First-principles data

Al(CH3CH(CH2)CH3)2* on Al-terminated Ni2Al3(10-11) by RPBE//rev-vdW-DF2 (remark: the same calculation in rev-vdW-DF2 missed its lab check) => formation energy w.r.t. Al(s) + CH4(g) + H2(g) 6.21 eV
reaction HI* → H* + I* on Mo(110) precovered with 1.1 PhMe per nm², 1.75 nm² cell by rev-vdW-DF2 (remark: not checked against measurements) => reaction energy for separately adsorbed reactants and products -2.56 eV
amorphous SiO2 surface with 4.1 fluorine atoms per square nanometer, etch step (*O)SiF3 + CF2(g) → SiF3-CF2-*O (CF2 inserting into the Si-O back bond; once the site has reacted with 2 HF), at a site with one Si that starts bonded to F at 1.56, F at 1.57, F at 1.57 and O at 1.60 Å, whose 1.60 Å bond breaks, 1.45 nm² cell by r²SCAN+rVV10 (remark: one patch of a glass that a learned potential made; one site of one small amorphous model; the surface is metastable, as it has a lower form) => bond length d_Si–C in the product for the bond formed in the reaction 1.90 Å, bond length d_O–C in the product for the bond formed in the reaction 1.36 Å
anatase O2Ti (I41/amd), chromium substitutional on titanium, net spin 2 μB at charge +2 and 1 μB at charge +1 by HISS + one-dimensional multiphonon theory with HSE06 coupling (remark: the same atoms are lower as another defect; the spin is unsure; the host also self-traps holes; such values missed their lab check badly, and real capture can be far faster) => σ_p (direct multiphonon, 300 K, q = +1) 1.4e-15 cm²
SiO2/Si(111) interface, Si atom (bonded to 4 O at 1.60 to 1.63 Å; 3.7 Å from the defect's centre; 1.7 Å into the amorphous SiO2 from the interface) at interstitial H (charge 0; spin moment 1 μB; 2.0 Å into the amorphous SiO2 from the interface) in a stack by HSE06 ΔSCF (remark: atoms' shifts narrowly missed their lab check; one small model of the interface; the mean of any spin-split line; a bond of the stack has broken; the frozen core made Si's shifts 12% too large in test molecules; includes this model's interface dipole) => Si 2p core-level shift relative to the mean binding energy inside defect-free Si 3.33 eV
hydroxyl-terminated α-Al2O3(0001) at a bridging OH coverage of 15.3 nm⁻², C atom (in C4FeO4; bonded to O and Fe; C-O 1.15 Å, C-Fe 1.79 Å; one of 2 alike) of the adsorbed product of the step Fe(CO)5 → Fe(CO)4* + CO, coverage 0.73 per nm² by r²SCAN+rVV10 (remark: the product may have lower forms) => vertical position with respect to the top non-H surface atom prior to adsorption 2.4 Å
beta-Ga2O3 (C2/m), zinc substitutional on gallium complexed with an aluminum substitutional on gallium, charge +1, spin 1, on the Ga site with 4 O at a mean 1.84 Å and the Ga site with 6 O at a mean 2.00 Å, about C1 symmetry, nucleus: Ga with 4 O at 1.82 to 1.92 Å, 1.92 Å from the atom with the most spin by PBEsol on HSE06 geometries => C_Q(⁶⁹Ga) 24.9 MHz, N↑ − N↓ in the atom's Voronoi cell -0.004 electrons
interstitial boron impurity just beneath the (110) face of copper, 1.8 B atoms/nm², most stable site up to 2.15 Å deep by rev-vdW-DF2 (remark: a host atom moved far off its site) => height of B relative to the top atomic plane of the clean surface -0.48 Å, nearest B–Cu separation 1.97 Å, net Bader charge of B -0.16 e
a bilayer of MoSiGeN4 (N-Si-N-Mo-N-Ge-N from the bottom) in AbBcBbA CaAbAaC stacking, sites lettered from the bottom, anions in capitals by r²SCAN+rVV10 (remark: not checked against measurements) => energy vs. the AbBcBbA BcCaCcB stacking -4.76 meV per unit cell, potential step ΔV (upper minus lower vacuum) -1195.2 mV, sheet density of electrons donated by the lower layer to the upper layer 2.76 ×10¹² cm⁻²
zircon (O4SiZr), vacant silicon site complexed with a phosphorus substitutional on silicon, charge 0, spin 1/2, about Cs symmetry, nucleus: Si with 4 O at 1.62 to 1.64 Å, 4.32 Å from the atom with the most spin, mean of 2 alike by DD-PBE0 on HSE06 geometries => N↑ − N↓ in the atom's Voronoi cell 0.000 electrons
monolayer H-terminated Ge(110) (one H per top Ge atom) after adsorbing 4.4 HCl molecules per nm², 1.36 nm² cell by rev-vdW-DF2//r²SCAN+rVV10 (remark: a rebuilt layer, which a real surface needn't reach; r2SCAN+rVV10 missed its lab check on level shifts) => change in the vacuum level from the unmodified surface, with potentials aligned deep in the slab 0.95 eV
a-InGaO (In:Ga = 1:5), O atom (bonded to 1 In and 2 Ga; 3.42 Å from the defect) at an O vacancy with one H 3.0 Å away (charge -1; as H on metal; the missing O was bonded to 3 Ga; the metals nearest to the vacant site are Ga at 1.4 Å, Ga at 1.7 Å, Ga at 2.2 Å, Ga at 3.5 Å and Ga at 3.5 Å) by r2SCAN meta-GGA (remark: not checked against measurements; a learned potential made the glass; metals trap two of the electrons, and in HSE06 such forms are almost never as stable as charge +1; includes a lasting rearrangement of the glass; without the cell's charged background, about 0.2 eV higher per unit of positive charge; with the core hole its sign may differ) => O 1s binding energy shift in the initial-state approximation, relative to the O mean in the pristine film 0.33 eV, initial-state O 1s core-level shift (CLS) from the same atom's binding energy in the pristine structure 0.38 eV
adsorbed CHCCHCHC on Pt(111) by rev-vdW-DF2 => closest C(ads)–Pt(surf) contact 2.00 Å, length of the longest C-C bond within the adsorbed species 1.43 Å, length of the longest C-H bond within the adsorbed species 1.10 Å
interstitial H near SiO2-covered polar faces of Al0.25Ga0.75N, 3.6 Å into the amorphous SiO2 from interface 2, the N face, (000-1), of Al0.25Ga0.75N against SiO2, bonded to 1 O at charge +1, bonded to 1 Ga at charge -1, Fermi level at the VBM of Al0.25Ga0.75N, against H2 molecules by r2SCAN meta-GGA (remark: one site in one model; includes a wider rearrangement of the stack; not checked against measurements) => defect formation energy E_f for q = -1 2.91 eV
Al(acac)I2 adsorbed on Al/Cu-terminated η2-CuAl(001) (axes b < c < a), acac: acetylacetonate by r²SCAN+rVV10//rev-vdW-DF2 (remark: the same calculation in rev-vdW-DF2 missed its lab check on binding energies; some starts fell apart, so it may be short-lived) => harmonic free energy of adsorption at 10 Pa and 200 °C -0.94 eV, harmonic free energy of adsorption at 10 Pa and 300 °C -0.61 eV, harmonic free energy of adsorption at 10 Pa and 400 °C -0.29 eV
HfSiO4 (I41/amd), Fe on Si's site by r2SCAN meta-GGA => Fe site-projected magnetic moment inside the PAW augmentation sphere, defect charge +2 1.33 μ_B, Fe site-projected magnetic moment inside the PAW augmentation sphere, defect charge +1 2.32 μ_B, Fe site-projected magnetic moment inside the PAW augmentation sphere, defect charge 0 3.14 μ_B, Fe site-projected magnetic moment inside the PAW augmentation sphere, defect charge -1 3.98 μ_B, Fe site-projected magnetic moment inside the PAW augmentation sphere, defect charge -2 3.47 μ_B, Fe site-projected magnetic moment inside the PAW augmentation sphere, defect charge -3 2.88 μ_B
reaction Al(CH3)2Cl* → Al(CH3)Cl* + CH3* on Al-terminated Al3Ta(110) precovered with 8.6 CH3O per nm², 1.4 nm² cell by harmonic transition-state theory on optB88-vdW//rev-vdW-DF2 (remark: the same calculation in rev-vdW-DF2 missed its lab check on clean surfaces' barriers; the layer has a lower arrangement that the search missed; the surface itself rearranges; the layer rearranges into a higher form than its reference, and a lower one may exist; may be too fast, as any rise to the separated fragments isn't counted) => log₁₀ of the reaction probability per gas-surface collision at 300 °C, without blocking by the layer -14.9
monoclinic GaInO4Zn (P2/m), tin substitutional on gallium complexed with a lithium substitutional on zinc, Ga and Zn ordered in rows, charge +1, spin 1/2, about C1 symmetry, nucleus: Ga with 5 O at 1.86 to 2.10 Å, 1.98 Å from the atom with the most spin by DD-PBE0 on HSE06 geometries => C_Q(⁶⁹Ga) 24.2 MHz, N↑ − N↓ in the atom's Voronoi cell -0.010 electrons
bare monoclinic WO3(001), reaction InMe3 → InMe2* + Me* (dissociative adsorption), 1.08 nm² cell by r²SCAN+rVV10 (remark: the saddle covers only a later part of the step) => Bader charge of reacting W (TS) 3.07 e, Bader charge of reacting O (TS) -0.94 e, Bader charge of reacting In (TS) 1.43 e, Bader charge of reacting C (TS) -0.40 e
BCl3 adsorbed on bare ZrN(100), coverage 0.73 per nm², intact by r²SCAN+rVV10 (remark: this method missed its lab check) => binding energy to the surface (negative if bound) -3.08 eV
alpha-GaN, phosphorus substitutional on nitrogen complexed with a manganese substitutional on gallium, charge +1, spin 3/2, about Cs symmetry, nucleus: Ga with 4 N at 1.93 to 1.95 Å, 3.29 Å from the atom with the most spin, mean of 2 alike by HSE06 hybrid DFT (remark: the isotropic part lacks core polarization) => principal value of A(⁶⁹Ga) closest to zero 19.4 MHz, ⁶⁹Ga principal hyperfine coupling constant (second largest in magnitude) 20.1 MHz, ⁶⁹Ga principal hyperfine coupling constant (largest in magnitude) 24.5 MHz
otherwise H-terminated diamond (110) surface, reaction H(g) + F* → HF(g) (abstraction by a radical) at a surface C atom, a neighbouring C bears H, 1.07 nm² cell by RPBE//r²SCAN+rVV10 (remark: r2SCAN+rVV10 missed its lab check on barriers) => energy barrier measured from the adsorbed state 0.52 eV, transition-state energy relative to the separated reactants 0.59 eV, reverse reaction barrier relative to the adsorbed product state 2.07 eV, energetic span of the reaction path, desorption included (largest rise from any state to a later one) 0.59 eV
hexagonal La2O3, silicon substitutional on lanthanum complexed with a fluorine substitutional on oxygen, charge 0, on the O site with 4 La at 2.37 to 2.45 Å, atom: O with 1 Si at 1.72 Å and 3 La at 2.51 to 2.75 Å, 1.7 Å from the defect by r2SCAN meta-GGA => ground-state q_Bader(O) -1.55 e, defect-induced change in the Bader charge on oxygen -0.19 e
C substituting for Si close to the interface between SiO2 and 4H-SiC(1-100), 0.3 Å into the 4H-SiC from interface 2, at a site bonded to 3 C + 1 O by r2SCAN meta-GGA (remark: one site in one model; the same calculation in HSE06 missed its lab check) => disproportionation energy U_eff for 2 D^q → D^(q+1) + D^(q−1), q = 0 3.04 eV, disproportionation energy U_eff for 2 D^q → D^(q+1) + D^(q−1), q = -1 0.17 eV
GeSe in non-crystalline form, reaction Ge-Se + CH3OH → Ge-OCH3 + H-Se of one molecule with one Ge-Se bond, at one 2.42 Å bond picked as typical, with the attacked Ge bonded to 3 Se and 1 Ge, and the leaving Se to 2 Ge at an angle of 93° to the bond by rev-vdW-DF2 on r²SCAN+rVV10 geometries (remark: barely checked against measurements; a learned potential made the glass; probably about 0.2 eV too low, to judge by coupled cluster on molecules; leaves out any barrier to the bond's final parting; a higher saddle may lie on the way) => E(TS) − E(free molecule) − E(empty glass) 2.56 eV, E_TS − E(lowest state of the molecule beside the bond) 1.50 eV
bare a-HfO2 modified by 2:1 Br-for-O replacement (0.8/nm²), recoil ejection of Hf from the surface, kick along the outward normal to the Hf atom, which has 5 Hf-O and 1 Hf-Br bonds to the surface and lies 1.65 Å below the highest atom, 1.19 nm² cell at 0 K by r2SCAN meta-GGA (remark: not checked against measurements; a learned potential made the glass) => rigid dissociation energy for loss of neutral Hf (no atoms relaxed) 23.60 eV
second intermediate in the aqueous cleavage of the Si-N bond of Si(NHSiH3)2F-NHSiH3 (a cluster model of silicon nitride) by water (helped by acetic acid), 3 further explicit waters, etchant at 1 mol/L, associative path; at this point: adduct by ωB97M-V/SMD//B3LYP-D4 => Wiberg index of the scissile Si–N bond to the leaving group 0.53, q_IAO(central Si) 1.79 e, charge of the departing N atom in the intrinsic atomic orbital basis -0.97 e, new-bond Si–O Wiberg index 0.46
amorphous multicomponent oxide with In, Ga and Zn cations in a mole ratio of 2:1:3, Zn atom (bonded to 4 O; 3.02 Å from the defect) at interstitial H (charge +1; as a hydroxyl; nearest metals Zn at 2.4 Å, In at 2.7 Å, In at 2.7 Å, Zn at 2.9 Å and Zn at 3.0 Å) by LAK on r²SCAN geometries (remark: such values missed their lab check; a learned potential made the glass) => nuclear quadrupole coupling constant C_Q of ⁶⁷Zn 32.6 MHz
w-AlN, vacant aluminum site complexed with a germanium substitutional on aluminum, charge -1, spin 1/2, about Cs symmetry, nucleus: N with 4 Al at 1.89 to 1.91 Å, 2.87 Å from the atom with the most spin by HSE06 hybrid DFT => ¹⁴N isotropic hyperfine coupling constant 4.17 MHz, dipolar hyperfine coupling T of ¹⁴N (A∥ = A_iso + 2T) 2.11 MHz, ¹⁴N NQCC 0.10 MHz, N↑ − N↓ in the atom's Voronoi cell 0.036 electrons, PAW-sphere s spin population of the atom 0.002 electrons, spin-up minus spin-down p occupation in the atom's PAW sphere 0.026 electrons
p(2×2)-O/Ir(111) (0.25 ML, fcc hollow), C atom (in C4CrO4; bonded to O and Cr; one of 3 alike) of reacted Cr(CO)6 (split into C4CrO4 (on Ir), CO2 (with O from the slab, with no bond to the surface) and CO (on Ir)), coverage 0.98 per nm² by r²SCAN ΔSCF on r²SCAN+rVV10 geometries (remark: its lab check passed, but had no case like this; other products may be lower) => C 1s core-level binding energy (CLBE, Fermi-level reference, aligned to one measured peak) 285.67 eV
one lead atom on an unsupported 1H-MoSe2 monolayer with two neighbouring columns of selenium removed by rev-vdW-DF2 on r²SCAN+rVV10 geometries (remark: not checked against measurements; leaving the opening costs more) => through-sheet diffusion barrier from where the atom lands 1.93 eV
stibnite S3Sb2, interstitial nitrogen by HSE06 hybrid DFT (remark: a lower state may be missing; this method missed its lab check) => transition level (+3/-1) above E_v 0.56 eV, transition level (+3/-1) below E_c 1.28 eV, transition level (-1/-3) above E_v 1.33 eV, transition level (-1/-3) below E_c 0.50 eV